First-principles data

[GW (G₀W₀@HSE06)] rhombohedral Hg3BeS4 (R3m, rhombohedral): calculated smallest direct gap = 1.093 eV
[DFT-HSE06] NbIrGe (P-42m): formation energy = -0.54 eV/atom
[DFT-PBEsol] monoclinic Zn4Sr3Si2 (C2/m, monoclinic): density of states within about 0.2 eV of the Fermi level = 0.447 states/eV per atom
[GFN1-xTB (tight binding)] orthorhombic AlGa2PAs2 (Imm2, orthorhombic), -2% biaxial strain in the (010) plane: volume = 22.2 Å³/atom
[MS1] cubic CrV6Ge (Pm-3, cubic), +1.2% uniaxial strain along [001]: calculated band gap = 0.00 eV
[rVV10] monoclinic silicon monotelluride (Cm, monoclinic) (remark: doubtful: the gap is so narrow that the bands may be inverted): mean electron effective mass = 0.40 m_e
[PBEsol+U] rhombohedral nickel oxide (R-3m, rhombohedral): net magnetic moment = 0.00 μB/atom
[GFN1-xTB (tight binding)] anatase TiO2 (I41/amd), +2% biaxial strain in the (001) plane, other dimensions held: energy relative to the unstrained cell = 8.599 meV/atom, mean in-plane stress, positive in tension = 6.357 GPa
[MACE-MPA-0 (machine-learned potential)] rock-salt tantalum carbide (Fm-3m, cubic), -0.8% biaxial strain in the (001) plane (remark: without LO-TO splitting): highest zone-center phonon frequency = 478 cm-1
[PET-OMat-S (machine-learned potential)] cubic PdRuAs (F-43m, cubic): shear modulus (Hill average) = 72.83 GPa, Young's modulus (Hill average) = 191.7 GPa, elastic constant C11 = 313.9 GPa, elastic constant C12 = 103.0 GPa, elastic constant C44 = 56.65 GPa, Poisson's ratio (Hill average) = 0.316
[DFT-r2SCAN] GaAl2B2P4N (Imm2): formation energy = -0.39 eV/atom
[MACE-MPA-0 (machine-learned potential)] cubic IrHfLiSi (F-43m, cubic): lowest optical phonon at the zone centre (negative if imaginary) = 144.7 cm⁻¹
[DFT-r2SCAN] Ir3Pd5 (C2/c): volume = 14.7 Å³/atom
[DFT-HSE06] trigonal Al4In2As5Sb (P3m1, trigonal): calculated band gap = 1.14 eV
[PET-MAD-S 1.6 (machine-learned potential)] orthorhombic GaAl3Au2V2 (Fmmm, orthorhombic): formation energy = -0.30 eV/atom
[DFT-r2SCAN] orthorhombic Sc3Ga2InN6 (Amm2, orthorhombic), +2% biaxial strain in the (001) plane: longest distance from N to its first shell of neighbours = 2.332 Å, strain normal to the (001) plane = -2.077 %
[rev-vdW-DF2] tetragonal Al6ScMg (P4/mmm, tetragonal), -1% biaxial strain in the (001) plane: density of states within about 0.2 eV of the Fermi level = 0.392 states/eV per atom, energy relative to the unstrained cell = 1.760 meV/atom, mean in-plane stress, positive in tension = -1.710 GPa
[DFT-PBEsol] Pb2Y2ZnW2O12 (R-3), -0.5% biaxial strain in the (0001) plane: mean electron effective mass = 1.65 m_e
[DFT-r2SCAN] tetragonal PdPt4MgSb (P4/mmm, tetragonal), +1.5% biaxial strain in the (001) plane: volume = 17.1 Å³/atom
[PET-OMat-S+D3(BJ) (machine-learned potential)] tetragonal Zn7MgSe8 (I-42m, tetragonal): shear modulus (Hill average) = 25.52 GPa, Young's modulus (Hill average) = 67.14 GPa, elastic constant C11 = 81.13 GPa, elastic constant C12 = 50.26 GPa, elastic constant C13 = 50.17 GPa, elastic constant C33 = 81.46 GPa
[DFT-HSE06] Pd5Ge (Cmme): density of states within about 0.4 eV of the Fermi level = 0.450 states/eV per atom
[DFT-HSE06] rhombohedral RhTeBr (R3m, rhombohedral) (remark: doubtful: it includes the strain energy of another functional's geometry): formation energy = -0.66 eV/atom
[r2SCAN+D3(BJ)-ATM] tetragonal AuNa2K3O2Te (P-4m2, tetragonal): hole mass (harmonic mean over directions) = 1.490 m_e
[DFT-HSE06] rhombohedral Cr2Ti2HfN5 (R3m, rhombohedral), -3.6% biaxial strain in the (10-10) plane, other dimensions held: net magnetic moment = 0.45 μB/atom